Computed values

[LDA] HfPtS2Se2 (P3m1), neutral S-on-Se antisite (next to 3 Hf), 24-site supercell: calculated largest Eg near the Fermi energy = 0.307 eV, calculated highest occupied to lowest unoccupied eigenvalue gap = 0.307 eV
[PBEsol+DMFT] YRhAl5 (P4/mmm), neutral Al-on-Y antisite, 56-site supercell: max. long-lived d moment (PM state) = 0.019 μ_B, instantaneous d-shell moment (maximum over sites) = 1.097 μ_B
[r²SCAN+D3(BJ)] Sr3Ga2P4 (C2/c): calculated band gap = 1.41 eV
[GGA-PBEsol] V2MnPd6 (C2/m), (100) surface, 8.1 Å film (remark: doubtful): density of states within about 0.2 eV of the Fermi energy = 0.860 states/eV per atom, near-EF spin polarization = -51.12 %, largest on-site spin moment = 3.022 μ_B
[GGA-PBEsol] Ti4BN2 (Cmcm), Se substitutional on B, 1 of 6 replaced: density of states within about 0.4 eV of the Fermi energy = 0.450 states/eV per atom
[DD-r²SCANH] Pb3SeTe2 (P-1), neutral Te interstitial, 24-atom cell: calculated largest Eg near the Fermi energy = 0.606 eV, calculated highest occupied to lowest unoccupied eigenvalue gap = 0.606 eV
[HSE06] Ca2Ir4ZnGe3 (P-4m2), neutral Ir vacancy (site 3 of 3), 30-site supercell: density of states within about 0.4 eV of the Fermi energy = 0.304 states/eV per atom
[DD-RSH-CAM] Mg4CdZnSe6 (P2/m): calculated largest Eg near the Fermi energy = 1.859 eV, calculated highest occupied to lowest unoccupied eigenvalue gap = 1.859 eV